formula & system & theory & remark & result \\
\hline
the reaction HCOOH* → HCO* + OH* on Ru(0001) precovered with 1.9 (EtCp) per nm² & 1.59 nm² cell & r2SCAN+rVV10//rev-vdW-DF2 & the same calculation in rev-vdW-DF2 missed its lab check on clean surfaces' barriers & forward activation barrier from the adsorbed reactant 0.22 eV \\
the reaction N(CH3)2* → CH3NCH2* + H* on Rh(111) & - & rev-vdW-DF2 & this method missed its lab check & forward activation barrier from the adsorbed reactant 0.45 eV \\
the reaction MoO2(acac)* → MoO2* + acac* on Mo(321) & acac: acetylacetonate & RPBE//rev-vdW-DF2 & a lower path, on which other bonds change too, may exist; a much lower path may exist & forward activation barrier from the adsorbed reactant 1.11 eV \\
the reaction Ir(CH2CHCH2)(CO)3* → Ir(CH2CHCH2)(CO)2* + CO* on Ir(111) & - & rev-vdW-DF2 & this method missed its lab check; a bond is so stretched that an adsorbate may be little more than its pieces; a ligand is bound by another atom than usual; it probably has a faster way to split & forward activation barrier from the adsorbed reactant 0.07 eV \\
the reaction AlH3* → AlH2* + H* on Cu(111) & - & RPBE//rev-vdW-DF2 & - & forward activation barrier from the adsorbed reactant 0.05 eV; transition-state energy referenced to the vapour-phase reactant -1.16 eV \\